Relaxed structures from a DFT study of these cases:
- bis(1-dimethylamino-2-propoxo)copper adsorbed on methylated amorphous SiO2 (a model of SiOCH), with 2.8 Si-CH3 and 1.4 OH per nm²
- the reaction O-H* + Cu(dmap)2 → O-Cu(dmap)* + Hdmap (Cu(dmap)2 = bis(1-dimethylamino-2-propoxo)copper) on methylated amorphous SiO2 (a model of SiOCH), with 2.8 Si-CH3 and 1.4 OH per nm²

They can include metastable forms and reference structures, such as a clean host or a free molecule. Learned potentials proposed many of the starting structures, and made any amorphous part.

A slab (C4H20O56Si29), relaxed in r2SCAN+rVV10 with the first 34 atoms held:
109
Lattice="12.0481 0 0 -0.1842 12.0409 0 0 0 35" pbc="T T F"
H 6.495 8.504 6
H 1.397 2.37 6.221
H 5.891 4.253 6.189
H 11.44 11.547 6.236
O 0.269 11.59 6.618
O 0.771 2.226 6.933
O 8.161 3.645 7.092
H 10.634 4.226 7.212
Si 6.606 3.958 7.436
Si 6.571 8.685 7.449
Si 0.771 0.764 7.654
O 7.192 10.182 7.744
H 2.94 4.14 7.884
Si 9.444 3.98 8.027
O 5.941 2.668 8.148
O 7.549 7.546 8.092
O 5.076 8.57 8.086
O 2.237 0.405 8.21
O 6.488 5.182 8.481
O 9.145 0.083 8.704
O 11.695 0.874 8.784
O 9.067 5.368 8.81
O 3.884 10.753 8.875
O 9.703 2.679 8.951
Si 7.654 6.183 8.968
Si 7.948 10.878 9
Si 3.326 0.06 9.346
Si 10.2 1.178 9.301
Si 4.285 9.267 9.312
O 8.806 9.659 9.647
O 2.968 8.441 9.835
O 6.863 11.426 10.101
O 5.329 9.28 10.562
O 2.308 11.819 10.685
Si 3.013 4.297 9.332
O 3.008 5.892 9.471
O 4.473 1.164 9.663
Si 5.367 2.515 9.67
O 4.382 3.745 9.99
O 1.8 3.595 10.151
O 7.307 6.466 10.516
Si 2.849 7.024 10.582
O 6.538 2.63 10.808
O 10.325 1.085 10.904
Si 9.203 9.482 11.212
O 1.408 6.795 11.294
O 10.682 10.028 11.473
O 11.728 3.255 11.55
O 4.137 7.032 11.582
Si 1.3 3.314 11.669
O 9.019 7.97 11.72
Si 7.092 11.467 11.715
Si 10.468 2.326 11.934
O 9.043 3.151 11.876
Si 4.968 8.402 11.918
Si 7.577 2.414 12.038
Si 7.674 7.093 11.952
Si 2.009 0.295 12.132
O 7.929 0.848 12.063
O 8.182 10.357 12.097
O 1.97 1.928 12.216
O 0.319 11.831 12.335
O 6.409 7.968 12.517
O 1.69 4.574 12.643
O 5.864 11.261 12.743
Si 1.161 6.121 12.757
Si 11.44 10.599 12.777
O 3.972 9.248 12.866
O 8.001 5.964 13.034
O 0.282 9.348 13.276
O 2.738 11.619 13.264
O 10.764 1.8 13.419
O 11.702 6.126 13.361
O 7.067 2.763 13.537
H 9.213 3.892 13.738
O 1.936 7.168 13.746
O 10.421 11.227 13.892
Si 3.355 10.28 13.957
Si 1.137 8.475 14.345
Si 5.964 11.247 14.41
Si 10.311 0.686 14.503
O 9.17 4.28 14.622
Si 8.501 5.772 14.575
H 7.057 9.116 14.717
H 8.276 10.381 14.718
O 8.77 1.016 14.827
O 6.22 0.73 14.923
Si 7.372 1.869 14.907
Si 11.3 6.482 14.94
O 2.258 9.506 14.881
O 4.531 10.712 14.949
O 9.709 6.81 14.953
C 7.273 10.131 15.052
H 6.232 5.46 15.435
O 0.058 7.859 15.38
C 7.1 6.051 15.728
H 6.814 7.105 15.696
H 11.433 4.17 15.775
O 11.138 0.864 15.882
H 11.905 0.311 16.033
H 0.877 5.079 16.085
C 11.834 5.137 16.073
H 7.248 10.146 16.144
C 7.235 2.771 16.495
H 6.316 3.356 16.545
H 8.085 3.418 16.692
H 7.358 5.81 16.759
H 11.508 5.346 17.094
H 7.184 2.013 17.28

A slab (C9CuH31NO57Si29, net moment 1 μB), relaxed in r2SCAN+rVV10 with the first 34 atoms held:
128
Lattice="12.0481 0 0 -0.1842 12.0409 0 0 0 35" pbc="T T F"
H 6.495 8.504 6
H 1.397 2.37 6.221
H 5.891 4.253 6.189
H 11.44 11.547 6.236
O 0.269 11.59 6.618
O 0.771 2.226 6.933
O 8.161 3.645 7.092
H 10.634 4.226 7.212
Si 6.606 3.958 7.436
Si 6.571 8.685 7.449
Si 0.771 0.764 7.654
O 7.192 10.182 7.744
H 2.94 4.14 7.884
Si 9.444 3.98 8.027
O 5.941 2.668 8.148
O 7.549 7.546 8.092
O 5.076 8.57 8.086
O 2.237 0.405 8.21
O 6.488 5.182 8.481
O 9.145 0.083 8.704
O 11.695 0.874 8.784
O 9.067 5.368 8.81
O 3.884 10.753 8.875
O 9.703 2.679 8.951
Si 7.654 6.183 8.968
Si 7.948 10.878 9
Si 3.326 0.06 9.346
Si 10.2 1.178 9.301
Si 4.285 9.267 9.312
O 8.806 9.659 9.647
O 2.968 8.441 9.835
O 6.863 11.426 10.101
O 5.329 9.28 10.562
O 2.308 11.819 10.685
Si 3.016 4.298 9.33
O 3.022 5.893 9.458
O 4.473 1.163 9.663
Si 5.368 2.514 9.67
O 4.381 3.742 9.992
O 1.801 3.606 10.155
O 7.303 6.465 10.515
Si 2.854 7.02 10.572
O 6.537 2.632 10.806
O 10.319 1.084 10.905
Si 9.197 9.484 11.216
O 1.408 6.784 11.271
O 11.721 3.247 11.536
O 10.67 10.037 11.495
O 4.136 7.027 11.58
Si 1.288 3.314 11.665
O 9.017 7.968 11.719
Si 7.088 11.469 11.714
Si 10.463 2.319 11.945
O 9.039 3.151 11.884
Si 4.971 8.395 11.913
Si 7.574 2.414 12.038
Si 7.675 7.09 11.95
Si 1.996 0.291 12.127
O 7.926 0.849 12.057
O 8.16 10.344 12.097
O 1.968 1.93 12.217
O 0.307 11.841 12.333
O 6.407 7.96 12.519
O 1.663 4.573 12.651
Si 1.14 6.127 12.734
O 5.854 11.277 12.744
Si 11.412 10.627 12.805
O 3.976 9.245 12.859
O 7.997 5.956 13.029
O 11.671 6.16 13.312
O 0.267 9.378 13.301
O 2.724 11.613 13.265
O 10.768 1.825 13.435
O 7.045 2.761 13.533
O 1.914 7.17 13.728
H 9.213 3.874 13.754
Si 3.352 10.27 13.946
O 10.391 11.264 13.896
Si 1.121 8.477 14.341
Si 5.959 11.259 14.408
Si 10.335 0.723 14.564
O 9.15 4.27 14.634
Si 8.487 5.763 14.571
H 7.059 9.132 14.719
H 8.271 10.407 14.711
O 8.75 1.015 14.801
H 1.975 1.888 14.817
O 6.193 0.741 14.937
Si 7.368 1.867 14.901
Si 11.286 6.481 14.902
O 2.269 9.482 14.877
O 4.523 10.714 14.943
O 9.696 6.8 14.951
C 7.272 10.15 15.05
H 6.212 5.466 15.42
O 0.05 7.842 15.375
H 11.524 4.132 15.521
H 3.585 1.936 15.57
C 2.528 2.197 15.702
C 7.082 6.052 15.718
H 6.804 7.107 15.685
H 2.431 3.275 15.823
H 1.491 11.76 15.843
O 11.164 0.858 15.893
C 11.854 5.08 15.949
H 0.899 5.091 15.988
H 7.254 10.169 16.142
C 7.214 2.773 16.491
H 6.29 3.351 16.537
H 8.053 3.431 16.693
H 3.052 11.852 16.697
C 2.17 0.055 16.751
H 7.333 5.808 16.751
N 1.981 1.506 16.882
Cu 0.032 1.904 17.038
H 11.495 5.132 16.978
H 7.169 2.016 17.278
H 1.534 11.591 17.602
H 2.05 4.108 17.843
H 3.626 2.198 18.041
C 2.546 2.038 18.151
O 0.402 3.001 18.417
C 1.768 3.291 18.533
H 2.377 1.28 18.92
C 2.09 3.738 19.948
H 3.15 3.978 20.056
H 1.507 4.625 20.194
H 1.828 2.95 20.656

A slab (C9CuH31NO57Si29, net moment 1 μB), relaxed in r2SCAN+rVV10 with the first 34 atoms held:
128
Lattice="12.0481 0 0 -0.1842 12.0409 0 0 0 35" pbc="T T F"
H 6.495 8.504 6
H 1.397 2.37 6.221
H 5.891 4.253 6.189
H 11.44 11.547 6.236
O 0.269 11.59 6.618
O 0.771 2.226 6.933
O 8.161 3.645 7.092
H 10.634 4.226 7.212
Si 6.606 3.958 7.436
Si 6.571 8.685 7.449
Si 0.771 0.764 7.654
O 7.192 10.182 7.744
H 2.94 4.14 7.884
Si 9.444 3.98 8.027
O 5.941 2.668 8.148
O 7.549 7.546 8.092
O 5.076 8.57 8.086
O 2.237 0.405 8.21
O 6.488 5.182 8.481
O 9.145 0.083 8.704
O 11.695 0.874 8.784
O 9.067 5.368 8.81
O 3.884 10.753 8.875
O 9.703 2.679 8.951
Si 7.654 6.183 8.968
Si 7.948 10.878 9
Si 3.326 0.06 9.346
Si 10.2 1.178 9.301
Si 4.285 9.267 9.312
O 8.806 9.659 9.647
O 2.968 8.441 9.835
O 6.863 11.426 10.101
O 5.329 9.28 10.562
O 2.308 11.819 10.685
Si 3.017 4.298 9.33
O 3.024 5.894 9.458
O 4.473 1.163 9.664
Si 5.368 2.514 9.67
O 4.382 3.742 9.992
O 1.803 3.608 10.156
O 7.303 6.465 10.515
Si 2.854 7.02 10.572
O 6.537 2.632 10.807
O 10.32 1.084 10.904
Si 9.198 9.483 11.216
O 1.408 6.781 11.269
O 11.722 3.248 11.537
O 10.671 10.035 11.491
O 4.135 7.028 11.581
Si 1.289 3.315 11.666
O 9.017 7.967 11.72
Si 7.089 11.469 11.714
Si 10.464 2.32 11.944
O 9.039 3.152 11.881
Si 4.971 8.396 11.914
Si 7.575 2.413 12.038
Si 7.674 7.09 11.951
Si 1.996 0.292 12.127
O 7.927 0.848 12.057
O 8.161 10.344 12.097
O 1.969 1.931 12.218
O 0.306 11.842 12.33
O 6.407 7.961 12.519
O 1.665 4.574 12.653
Si 1.141 6.127 12.734
O 5.855 11.277 12.743
Si 11.413 10.627 12.801
O 3.975 9.247 12.859
O 7.996 5.956 13.03
O 11.673 6.159 13.313
O 0.27 9.38 13.297
O 2.723 11.614 13.265
O 10.766 1.825 13.434
O 7.05 2.759 13.534
O 1.915 7.173 13.725
H 9.213 3.874 13.756
Si 3.351 10.272 13.947
O 10.389 11.261 13.889
Si 1.121 8.48 14.339
Si 5.959 11.259 14.408
Si 10.338 0.719 14.561
O 9.152 4.272 14.636
Si 8.489 5.765 14.572
H 7.059 9.131 14.709
H 8.271 10.407 14.72
O 8.754 1.012 14.803
H 1.999 1.906 14.847
O 6.195 0.741 14.937
Si 7.373 1.864 14.902
Si 11.287 6.483 14.903
O 2.269 9.484 14.878
O 4.522 10.716 14.943
O 9.698 6.802 14.95
C 7.269 10.147 15.049
H 6.212 5.478 15.421
O 0.051 7.845 15.373
H 11.528 4.135 15.529
H 3.596 1.964 15.627
C 2.535 2.214 15.743
C 7.087 6.055 15.723
H 6.816 7.112 15.699
O 11.177 0.847 15.883
H 2.424 3.289 15.87
H 1.509 11.769 15.858
H 0.902 5.099 15.992
C 11.857 5.086 15.954
H 7.243 10.157 16.142
C 7.224 2.772 16.493
H 6.321 3.382 16.528
H 8.084 3.399 16.706
H 3.062 11.869 16.725
C 2.178 0.063 16.772
H 7.338 5.801 16.753
N 1.974 1.511 16.91
Cu 0.017 1.9 17.043
H 11.498 5.14 16.983
H 7.143 2.015 17.277
H 1.539 11.589 17.617
H 2.017 4.112 17.884
H 3.594 2.206 18.104
C 2.513 2.04 18.192
O 0.362 3 18.426
C 1.724 3.29 18.566
H 2.332 1.28 18.955
C 2.023 3.731 19.988
H 3.079 3.981 20.114
H 1.428 4.61 20.231
H 1.758 2.935 20.687
